Calculated properties

optB88-vdW//rev-vdW-DF2 run on HF adsorbed on the Si-terminated NbSi2(10-12) surface pre-covered by 16.3 F nm⁻², in-plane cell area 1.53 nm² (remark: the same calculation in rev-vdW-DF2 missed its lab check on clean surfaces; the surface itself rearranges; the layer has a lower arrangement that the search missed; may include a further rebuilding of the surface) finished: adsorption energy (negative if bound) = -0.30 eV, change in adsorption energy from the clean surface (positive if weaker) = -0.07 eV
r²SCAN run on a-GaZnO (Ga:Zn = 1:1), O atom (bonded to 2 Ga and 1 Zn; 2.76 Å from the defect) at an O vacancy with one H 2.8 Å away (charge -1; as H on metal; the missing O was bonded to 2 Ga and 1 Zn; the metals nearest to the vacant site are Ga at 1.5 Å, Zn at 1.9 Å, Ga at 2.1 Å, Zn at 3.3 Å and Ga at 3.4 Å) (remark: not checked against measurements; a learned potential made the glass; metals trap two of the electrons; without the cell's charged background, about 0.2 eV higher per unit of positive charge; with the core hole its sign may differ) finished: initial-state O 1s binding-energy shift (relative to its element's mean in the defect-free film) = 0.09 eV, initial-state O 1s binding-energy shift (relative to the same atom without the defect) = -0.06 eV
r²SCAN+rVV10 on r²SCAN geometries run on additional lithium atom in the amorphous TeO2 matrix, q = +1, cell-to-cell mean (remark: not checked against measurements; a learned potential made the glass) finished: barrier to migrate 10 Å from its lowest site = 1.01 eV
GGA-PBEsol run on BaTiO3 perovskite (1 Zn_Ti + 1 O vacancy per 8 f.u.), zero-stress geometry with Cm symmetry, lowest-energy atomic arrangement found, axes chosen so that a_pc ≤ b_pc ≤ c_pc (remark: not checked against measurements) finished: lattice constant a = 3.977 Å, lattice constant b = 3.977 Å, lattice constant c = 4.026 Å, volume per formula unit = 63.67 Å³, mean bond angle at the anions that join octahedra = 172.8 degrees, largest deviation of a cell angle from 90° = 0.1 degrees
r²SCAN ΔSCF on r²SCAN+rVV10 geometries run on bare CoSi2(111) slab whose topmost trilayer is Si–Co–Si, O atom (bonded to C, and to Si of the surface) of intact adsorbed Co2(CO)8, adsorbate coverage of 0.91 per nm² (remark: its lab check passed, but had no case like this; at best metastable, as a reacted form is lower) finished: core-level O 1s binding energy (from the Fermi level, calibrated to one measured line) = 531.71 eV
LC-ωPBE-D3(BJ)/SMD//B3LYP-D4 run on Ge–Ge bond scission in the Ge model cluster GeH2(GeH3)–GeH3 by F⁻(aq), 6 additional explicit water molecules, 1 M etchant, direct pathway without adduct formation (remark: this method missed its lab check) finished: Gibbs energy of the reactant complex relative to the separated reactants (25 °C) = 17.7 kJ/mol, Gibbs energy of the first intermediate relative to the separated reactants (with the bond broken and a new group on the center, 25 °C) = 150.8 kJ/mol, Gibbs energy of the second intermediate relative to the separated reactants (with the bond broken and a new group on the center, 25 °C) = 145.8 kJ/mol, Gibbs energy of the third transition state relative to the separated reactants (H transfer, 25 °C) = 157.0 kJ/mol, Gibbs energy of the product complex relative to the separated reactants (25 °C) = 54.4 kJ/mol
HISS run on an O vacancy near the interface of amorphous HfO2 on monolayer WS2, 3.0 Å into the amorphous HfO2 from interface 2, at a site bonded to 4 Hf, Fermi level at the VBM of monolayer WS2, against O2 molecules (remark: one site in one model; not checked against measurements) finished: formation energy (charge +1) = 4.15 eV, formation energy (charge 0) = 6.71 eV
r²SCAN run on polar orthorhombic (Pca21) Hf0.5Zr0.5O2 with Gd on 6.25% of the cation sites, Si on 3.12% of the cation sites and compensating vacancies on 1.56% of the O sites, stress-free, one quasi-random Zr15Hf14Gd2SiO63 cell (remark: not checked against measurements) finished: mean optical permittivity = 4.76
PBEsol on rescaled r²SCAN geometries run on MoP (P-6m2), free-standing (0001) slab, 3.02 nm thick,, 19 atomic planes, Mo termination on each side, ordered O adsorption on the top surface at 5.5 atoms nm⁻², [11-20] transport at 300 K (remark: not checked against measurements) finished: ballistic conductance per width (Fermi level shifted by -0.2 eV) = 20.5 G₀/nm, ballistic conductance per width (Fermi level shifted by -0.1 eV) = 21.7 G₀/nm, ballistic conductance per width (Fermi level shifted by +0.1 eV) = 20.7 G₀/nm, ballistic conductance per width (Fermi level shifted by +0.2 eV) = 20.0 G₀/nm
DD-PBE0 on HSE06 geometries run on monoclinic HfO2 (P21/c), Al on Hf's site next to La on Hf's site, charge -1, spin 1/2, about C1 symmetry, nucleus: O with 3 Hf at 2.05 to 2.12 Å, 4.76 Å from the atom with the most spin (remark: this charge is never the stable one) finished: isotropic ¹⁷O hyperfine coupling a = -4.82 MHz, axial ¹⁷O hyperfine coupling b (A∥ = a + 2b) = -3.34 MHz, quadrupole coupling eQVzz/h of ¹⁷O = -0.65 MHz, net spin on the atom (in its Voronoi cell) = 0.018 electrons
a mean-field microkinetic model on rev-vdW-DF2 (worse than guessing on published processes) run on thermal ALD cycle Ir(CH2CHCH2)3 / purge / N2H4 / purge for Ir on Ir(100), doses: 10 Pa for 2 s then 100 Pa for 10 s, with 5 s purges (remark: this model missed its lab check; the model has no sink for the precursor's carbon, so any that stays limits growth; saturation is unsure, as dense layers rebuild the surface; no growth of Ir, with solid C favoured; that may be false, as this functional puts deposition too far uphill) finished: net Ir growth per cycle (100 °C) = 0.00 atoms/nm², net Ir growth per cycle (200 °C) = 0.0080 atoms/nm²
rev-vdW-DF2 run on O2* → 2 O* on PF3-precovered Rh(111) (3.0 PF3/nm²), in-plane cell area 1.01 nm² (remark: this method missed its lab check on clean surfaces' barriers; any barrier to entering the layer is left out) finished: energy of the transition state relative to the gas-phase reactant = -1.60 eV
HSE06 on r²SCAN geometries run on a-InGaZnO (In:Ga:Zn = 2:1:3), In atom (bonded to 5 O; to 6 O without the defect; 3.34 Å from the defect) at an O vacancy (charge +2; the missing O was bonded to 3 In and 1 Ga; nearest metals In at 2.2 Å, In at 2.3 Å, In at 2.5 Å, Ga at 2.6 Å and Ga at 3.1 Å) (remark: such values missed their lab check, which had only other elements; a learned potential made the glass; the sign means little, as η is near 1) finished: quadrupole coupling C_Q of ¹¹⁵In = -211 MHz
r²SCAN (VASP) run on Al3Sc (Pm-3m), Ge replacing Al at the coherent twin interface with (111) twin plane, mirror twin, relative to the corresponding bulk site (remark: not checked against measurements) finished: site energy (0.0 Å from the fault's middle, beside 8 Al and 4 Sc) = -0.110 eV, site energy (2.3 Å from the fault's middle, beside 8 Al and 4 Sc) = 0.039 eV, site energy (4.7 Å from the fault's middle, beside 8 Al and 4 Sc) = -0.009 eV
binary-encounter-Bethe (BEB) theory on G0W0 levels//ωB97X-D3(BJ) run on gaseous CdS, name: cadmium monosulfide (remark: not checked against measurements) finished: total electron-impact ionization cross section at 10 eV = 1.04 Å², total electron-impact ionization cross section at 12 eV = 2.40 Å², total electron-impact ionization cross section at 15 eV = 4.12 Å², total electron-impact ionization cross section at 20 eV = 6.07 Å², total electron-impact ionization cross section at 30 eV = 8.61 Å², total electron-impact ionization cross section at 50 eV = 10.1 Å²
r²SCAN+rVV10 run on a free-standing (001) film of 6 cation layers cut from monoclinic (P21/c) ZrO2, 2×1 cell, bare, doped with 1 Ce for Zr per 54 Å² cell, dopants in the second cation layer (remark: not checked against measurements; the k-mesh can miss a band edge) finished: ionisation energy (face near the dopants) = 8.14 eV, ionisation energy (far face) = 8.06 eV, electron affinity (face near the dopants) = 6.15 eV, electron affinity (far face) = 6.07 eV, calculated band gap (counting any surface states) = 1.99 eV
ωB97M-V//r²SCAN+rVV10 run on surface-fluorinated α-Al2O3(0001), 10.2 F nm⁻², reaction Al(SCH3)* + F* + CH3SH(g) → Al(SCH3)2* + HF(g) at a top Al atom (originally bonded to 3 F and 3 O), reconstructed surface, 1.37 nm² cell (remark: not checked against measurements; the surface has many rebuilt forms, and lower ones may exist) finished: reaction energy of the ligand's uptake = 0.57 eV
rev-vdW-DF2 run on the reaction Al(CH3)2Cl* → Al(CH3)2* + Cl* on Al/Co-terminated CoAl(110) precovered with 6.6 CO per nm², 0.91 nm² cell (remark: this method missed its lab check on clean surfaces' barriers) finished: activation barrier from the adsorbed reactant = 0.64 eV
PW6B95-D3(BJ)//ωB97X-D3(BJ) run on gas-phase protolysis Ti(CH3)2Cp2 + HCOOH → Ti(HCOO)(CH3)Cp2 + CH4 (remark: the same calculation in ωB97M-V missed its lab check on transition metals' reaction enthalpies) finished: reaction enthalpy at 298 K = -167.8 kJ/mol
r²SCAN-D4//ωB97X-D3(BJ) run on gas-phase dissociative electron attachment e⁻ + VH(NHMe)3 → VH(NHMe)2 + NHMe⁻ (remark: not checked against measurements) finished: thermochemical threshold energy at 0 K = 2.94 eV
LAK ΔSCF on r²SCAN geometries run on a-GaZnO (Ga:Zn = 1:5), Zn atom (with a share of the trapped electrons; neighbours O at 1.96, 1.99 and 2.07 Å; nearest metal Zn at 2.43 Å; 3.03 Å from the defect) at interstitial H (charge -1; as a hydroxyl; nearest metals Zn at 2.2 Å, Zn at 2.4 Å, Zn at 2.4 Å, Zn at 2.4 Å and Zn at 2.8 Å) (remark: not checked against measurements; a learned potential made the glass; it may ionize in a larger cell; metals trap two of the electrons, and in HSE06 such forms are almost never as stable as charge +1; includes a lasting rearrangement of the glass; without the cell's charged background, about 0.2 eV higher per unit of positive charge) finished: core-level Zn 2p binding-energy shift (relative to its element's mean in the defect-free film) = -0.71 eV
r²SCAN molecular dynamics run on α-cristobalite SiO2(101) with 4.9 F per nm², then modified (added HF: 3.7 per nm²), recoil ejection of SiF2(OH) from the surface, kick along the outward normal to the group SiF2(OH) as a whole, which has 1 Si-O bond to the surface and whose Si lies 1.03 Å below the highest atom, 1.63 nm² cell at 0 K, one trajectory after a recoil of 13.49 eV finished: rise of the SiF2(OH) (at 10.3 fs) = 0.560 Å, rise of the SiF2(OH) (at 20.8 fs) = 1.06 Å, rise of the SiF2(OH) (at 32.06 fs) = 1.53 Å, rise of the SiF2(OH) (at 46.43 fs) = 2.02 Å, rise of the SiF2(OH) (at 65.93 fs) = 2.52 Å, rise of the SiF2(OH) (at 91.43 fs) = 3.00 Å
HSE run on HfZrO4 (Pc), C on O's site next to N on O's site, polar orthorhombic phase, Hf and Zr in alternate (001) planes, charge 0, spin 1/2, on the O site with 2 Hf and 2 Zr at a mean 2.19 Å and the O site with 2 Hf and 2 Zr at a mean 2.19 Å, about C1 symmetry, nucleus: Hf with 6 O at 2.02 to 2.22 Å and 1 N at 2.41 Å, 3.63 Å from the atom with the most spin (remark: the isotropic part lacks core polarization) finished: isotropic ¹⁷⁷Hf hyperfine coupling a = 34.2 MHz, axial ¹⁷⁷Hf hyperfine coupling b (A∥ = a + 2b) = 2.02 MHz
RPBE at r²SCAN's lattice run on BN (F-43m), defect pair of C at the B position and Mg at the B position (C_B–Mg_B), q = -2, point group C1 finished: mean distance from C to 2 N neighbours (for the defect's C) = 1.430 Å